First-principles data

| formula | system | method | remark | nearest-neighbour distance from Tl [angstrom] |
|---|---|---|---|---|
| interstitial Tl in a-SiCN:H with 39 at.% H | total cell charge +3, mean over cells of the lowest-energy site | DFT (r2SCAN) | this method missed its lab check; the glass is a bond-switching model | 2.48 |